DFT results

| Formula | Functional | Remark | Binding energy of the free neutral atom to the sheet (positive if bound) [eV] |
|---|---|---|---|
| N_ad on free-standing ML WSi2N4 | rev-vdW-DF2 | not checked against measurements | 0.47 |
| an adatom of Y on free-standing monolayer 1T-PtSe2 | rev-vdW-DF2 | depends on the cell's size; the same atoms are lower as another defect; not checked against measurements | 4.85 |
| adatom of H on free-standing monolayer WSe2 (2H) under 2% biaxial compression | r²SCAN+rVV10 | the same atoms are lower as another defect; not checked against measurements | 0.35 |
| lone Al adatom on free-standing phosphorene-like (puckered) monolayer SnS | r²SCAN+rVV10 | not checked against measurements | 1.82 |
| an adatom of Pt on free-standing monolayer 1T-SnSe2 | rev-vdW-DF2 | the adatom has sunk in, nearly as a split interstitial; not checked against measurements | 5.51 |
| Pt adsorbed on free-standing monolayer 1T-HfSe2 | rev-vdW-DF2 | not checked against measurements | 4.71 |